DFT results

| compound | symmetry | system | method | remark | result |
|---|---|---|---|---|---|
| w-aluminium nitride | - | Ca_Al-Mg_Al complex, charge +1, spin 3/2, about Cs symmetry | r²SCAN on HSE06 geometries | a state with opposed spins is lower; the ground state is unsure | sum of Al atomic spin populations -0.01 electrons; sum of Ca atomic spin populations 0.13 electrons; sum of Mg atomic spin populations 0.01 electrons; sum of N atomic spin populations 2.87 electrons |
| α-aluminum(III) oxide | R-3c, no. 167 | C_Al-Ge_Al complex, charge -1, spin 1/2, about C3 symmetry | r²SCAN on HSE06 geometries | this charge is never the stable one | sum of Al atomic spin populations 0.02 electrons; sum of C atomic spin populations 0.03 electrons; sum of Ge atomic spin populations 0.46 electrons; sum of O atomic spin populations 0.49 electrons |